Computed values

According to TASK, a sheet of Mo2S2SeTe [C2/m] (3 layers) has a hole effective mass (harmonic mean over directions) of 1.164 m0. At the DFT-PBEsol level, a (101) slab of ordered TiIn0.8Al0.2 [P4/mmm] (5.8 Å film) shows an electronic DOS in a window of about ±0.2 eV centered on the Fermi energy of 1.738 states/eV per atom. At the DFT-PBEsol level, B substituting for O in Ti4Cu2O [Fd-3m] (1 in 4) shows an electronic DOS in a window of about ±0.4 eV centered on the Fermi energy of 0.941 states/eV per atom, a spin polarisation of the electronic states near the Fermi level of -2.09 %, a total spin moment ms of the cell of 2.538 Bohr magnetons and a maximum site-projected spin moment of 0.120 Bohr magnetons. According to rVV10, TiSn3S5Se3 [P1] has an electronic DOS in a window of about ±0.4 eV centered on the Fermi energy of 0.321 states/eV per atom.